## Sn2Ge2SeS7, sheet
SCAN results
remark: doubtful
harmonic mean of the directional hole effective masses: 0.421 mₑ